- Ag4CaMg2Sr (space group Pmm2, orthorhombic): PET-OMat-S (machine-learned potential) E_f -0.26 eV atom⁻¹
- Sb2SnZn2 (space group I4cm, tetragonal): DFT (r2SCAN) (remark: without LO-TO splitting) highest phonon wavenumber at q = 0 (without LO–TO splitting) 196 cm-1
- S2Sb2Te (space group R-3m, rhombohedral), 2D sheet, 3 layers thick: rev-vdW-DF2 ionization potential 5.90 eV
- potassium tetrabromoplatinate(II) (space group P4/mmm, tetragonal), Te-for-Br substitution (Te_Br), 1/16 substitution: DFT (r2SCAN) total spin moment ms of the cell 1 Bohr magnetons
- (10-10)-oriented LiRhSe2 surface (space group P-3m1, trigonal), 16.3 Å thin film: DFT-PBEsol calculated energy band gap 0.00 eV
- CaPdIn2 (space group Cmcm), (001) surface, 15.5 Å film: DFT (r2SCAN) work function φ 4.14 eV
- Ta3Mo (space group Fm-3m), (110) surface, 4.6 Å film: hybrid DFT (HSE06) work function φ 4.59 eV
- silver aluminate, thin (100)-oriented layer, ~11 Å thick, outermost Ag replaced by Na: DFT-PBEsol calculated Eg (direct) 0.856 eV
- PdSnSe3 (space group C2/m), Ga substituting for Pd, 1 in 6: hybrid DFT (HSE06) calculated HOMO-LUMO gap 0.487 eV, total spin moment ms of the cell 1 Bohr magnetons, largest on-site spin moment 0.220 Bohr magnetons
- Ga3InSe2S2 (space group Cm): rev-vdW-DF2 electron effective mass 0.12 m0
- FeRh3Sc4 (space group I4/mmm, tetragonal), neutral Rh vacancy defect (Vac_Rh) (site 1 of 2), 32-atom host supercell: hybrid DFT (HSE06) DOS near EF (about ±0.4 eV) 0.348 states/eV per atom
- (100)-oriented B2Mn2Zr surface (space group I4/mmm, tetragonal), 10.1 Å thin film: DFT (r2SCAN) net spin moment 0.86 μB/atom
- (010)-oriented Ca3Ga3Ni2 surface (space group C2/m, monoclinic), 6.1 Å thin film: DFT (r2SCAN) surface energy σ 1.29 J/m2
- (110)-oriented Cu2Ti3 surface (space group I4/mmm, tetragonal), 8.7 Å thin film: HISS DOS near EF (about ±0.2 eV) 0.643 states/eV per atom
- (100)-oriented GeTaY surface (space group P4/nmm, tetragonal), 6.0 Å thin film: DFT (LDA) calculated energy band gap 0.00 eV
- BeO (space group F-43m): HISS calculated Eg (direct) 10.89 eV; vs lab value: BeO (P63mc): band gap = 10.6 eV